Simulation summary

With ωB97X-D3(BJ), we obtain for gaseous Ru(allyl)Br(CO)2⁻ (doublet, anion of: (allyl)bromodicarbonylruthenium) a C–Ru–C angle of 92 °, a smallest C-Ru-allyl angle of 101 degrees and a largest C-Ru-allyl angle of 133 degrees.